Computed values

[r2SCAN+rVV10] hydroxylated (101) face of α-cristobalite SiO2 with 4.9 OH nm⁻² present as single silanols, loss peak (mostly the O-H stretch of weakly hydrogen-bonded OH bonded to Si; the lower in wavenumber of 2 such) in the infrared difference spectrum (after less before, reacting groups only, field normal to the surface, 20 cm-1 line width) of the step O-H* + SiMe3(NEt2) → O-SiMe2(NEt2)* + CH4, 1.6 nm² cell (remark: such values missed their lab check in r2SCAN+rVV10; the product may have lower forms): ω_harm = 3696 cm-1
[r2SCAN with half a core hole] amorphous indium zinc oxide with an atomic In:Zn ratio of 1:3, O atom (of a hydroxyl; neighbours Zn at 2.09 Å (which has 4 O), In at 2.19 Å (6 O), In at 2.34 Å (6 O); H at 0.986 Å; 0.99 Å from the defect) at interstitial H (charge +1; as a hydroxyl; nearest metals Zn at 2.4 Å, Zn at 2.4 Å, Zn at 2.6 Å, In at 2.6 Å and In at 2.9 Å), 1 eV broadening, energy scale calibrated to ZnO's measured peak (remark: not checked against measurements; a learned potential made the glass): oxygen K-edge photoabsorption cross section at peak 1 of 3 = 1.01 Mb, σ_abs at O K-edge peak 2 of 3 = 1.51 Mb, O K-edge XAS peak height (absolute cross section, 3rd of 3 peaks) = 0.61 Mb
[rev-vdW-DF2//r2SCAN+rVV10] fluorinated wz-ZnO(10-10), 11.9 F nm⁻², ligand transfer F* + B(OCH3)3 → OCH3* + BF(OCH3)2, which hands OCH3 to a top Zn atom (originally bonded to 4 F and 1 O), 1.34 nm² cell (remark: not checked against measurements; the surface is metastable, as it has a lower form): reactant adsorption energy before reaction (negative means binding) = -1.07 eV, energy of reaction between the separated reactants and the separated products = -0.23 eV, energy of the adsorbed products relative to the separated reactants, before desorption = -0.31 eV, E_des of the gaseous product = 0.08 eV
[r2SCAN] substitutional K on the W site in amorphous W36Si14N50, mean over sites (remark: not checked against measurements; a learned potential made the glass; the glass settled further at some sites): ΔE_sub, reference: bulk K, bulk W = 1.42 eV
[ωB97M-V/SMD//B3LYP-D4] transition state 2 for aqueous-phase rupture of the Si–O bond by F⁻ in a Si(OH)F2-OSiH3 cluster representing SiO2, 4 further explicit waters, etchant at 1 mol/L, associative path; at this point: Si-O forms: Wiberg bond order (WBO) of the silicon–oxygen bond to the leaving group = 0.65, charge of the central Si in Knizia's intrinsic atomic orbital scheme = 1.97 e, IAO charge on the leaving O = -1.03 e, Wiberg bond order (WBO) of the forming silicon–oxygen bond = 0.10
[HSE06] m-ZrO2, calcium–chlorine complex (Ca_Zr–Cl_O), charge -2, spin 1/2, on the O site with 3 Zr at a mean 2.09 Å, about C1 symmetry, nucleus: Cl with 2 Zr at 2.44 to 2.47 Å, 3 O at 2.62 to 2.78 Å and 1 Ca at 2.66 Å, part of the defect, 2.47 Å from the atom with the most spin (remark: the isotropic part lacks core polarization; in a test radical the isotropic part was over 25% off the all-electron value): ³⁵Cl isotropic HFCC = -2.32 MHz, axial part b of the chlorine-35 hyperfine interaction (where A∥ = a + 2b) = -0.38 MHz
[LAK on r2SCAN geometries] Si (Fd-3m) with Mn on 3.12% of the Si sites (1.5×10²¹ cm⁻³), periodic array of neutral dopants, at the undoped r2SCAN lattice, no spin-orbit coupling (remark: not checked against measurements; its carriers are neither clearly free nor bound; the valence band edge is ill-defined): change in energy with doping of the lowest level split from the top of the valence band, for majority spin = -0.493 eV, spectral weight of the lowest majority-spin VBM-derived level = 50 %, shift of the second-lowest majority-spin VBM-derived level upon doping = 0.993 eV, majority-spin spectral weight of the second-lowest VBM sublevel = 44 %
[RPBE on r2SCAN geometries] NbSi2 (P6222), Ag solute, rich limits set by the pure elements or spontaneous vacancies, ignoring other compounds (remark: the same calculation in r2SCAN missed its lab check): equilibrium Ea for Si-vacancy-assisted diffusion from the ground-state site, Nb-rich = 2.17 eV, equilibrium Ea for Si-vacancy-assisted diffusion from the ground-state site, Si-rich = 2.97 eV
[PBEsol ΔSCF on r2SCAN+rVV10 geometries] bare Si(100) p(2×2) surface with tilted dimers, F atom (bonded to Si of the surface; one of 3 alike) of reacted SF4 (split into FS (on Si) and 3 × F (on Si)), coverage 0.85 per nm² (remark: not checked against measurements; other products may be lower): ΔBE F 1s vs. gaseous SF4 reference averaged over 4 F atoms bonded to S = -3.57 eV
[TASK on r2SCAN+rVV10 geometries] a shorted capacitor of polar (Pca21) ZrO2 (001) between Ti-ended TiN(111) electrodes, 8 cation planes thick, rock-salt TiN strained to fit the film, abrupt single-domain model, polarization counted from cubic fluorite, with 1/2 O removed and 1/2 F added for each outermost cation at its top interface, polarized away from the top interface (remark: the same calculation in HSE06 missed its lab check; a band edge is near the Fermi level in r2SCAN+rVV10, so carriers may spill into the film; electrons in the film probably pin an interface's barrier): electron barrier height for polarization directed away from the interface = 0.93 eV, electron Schottky barrier height with polarization pointing toward the interface = 0.15 eV, EF − EV at the interface that the polarisation points away from = 4.21 eV, hole Schottky barrier height with polarization pointing toward the interface = 4.99 eV
[TASK] V_O–N complex near the a-Al2O3/a-InGaZnO4 interface, 6.6 Å into the amorphous InGaZnO4 from interface 2 (remark: one site in one model; a metastable level in HSE06; includes a wider rearrangement of the stack; an unsure charge correction; its depth differs with its charge; the same calculation in HSE06 missed its lab check): thermodynamic transition level ε(+2/+1) relative to the valence band maximum of amorphous InGaZnO4 = 1.38 eV
[r2SCAN] GaP, palladium-on-gallium substitution, net spin 2 μB at charge -1 and 1 μB at charge -2 (remark: the spin is unsure; from an extrapolated curve; such barriers missed their lab check, and real ones can be far lower): classical electron-capture energy barrier from the crossing of the configuration-coordinate curves, initial charge -1 = 0.42 eV, classical thermal barrier for hole capture from the 1D configuration-coordinate model, starting charge state -2 = 1.71 eV
[RPBE//rev-vdW-DF2] formation of CH3C(CH2)(CH3)NH2* and H* from (CH3)3CNH2* on the Rh(111) slab with EtCp preadsorbed at a surface density of 1.9 nm⁻², 1.57 nm² cell (remark: the clean surface's cell may differ in width): coverage-induced shift of the transition-state energy from its clean-surface value, both relative to the gas phase = 0.77 eV
[ωB97M-V//r2SCAN+rVV10] adsorbed Si2Cl6 on the clean p(2×2)-reconstructed Si0.5Ge0.5(100) surface with buckled dimers, coverage 0.82 per nm², intact (remark: the same calculation in r2SCAN+rVV10 missed its lab check; one random arrangement of the alloy; at best metastable, as a reacted form is lower in r2SCAN+rVV10): binding energy to the surface (negative if bound) = -0.94 eV
[TASK on r2SCAN geometries] GaAlAs2 in the P-4m2 structure with 12.5% C occupancy of the Ga sublattice (1.4×10²¹ cm⁻³), ordered alloy, periodic array of neutral dopants, at the undoped r2SCAN lattice, no spin-orbit coupling (remark: not checked against measurements; its carriers are neither clearly free nor bound): Ec(Γ) − E_CBM in the undoped host = 0.159 eV, Ec(0.94 of Γ→M) − E_CBM in the undoped host = 0.352 eV
[r2SCAN+rVV10] rutile TiO2 with 1 Ti replaced by Gd and 1 by Ta in a supercell of 16 formula units, lowest arrangement found, stress-free, space group Cm (remark: not checked against measurements; the rutile cell can't hold a distortion that may lower it): ⟨Ti–X⟩ bond length = 1.955 Å, shortest bond distance involving titanium = 1.838 Å, Ti effective coordination number = 5.8, Δr_max(Ti) from the ideal site = 0.14 Å, ⟨Gd–X⟩ bond length = 2.215 Å, shortest bond distance involving gadolinium = 2.170 Å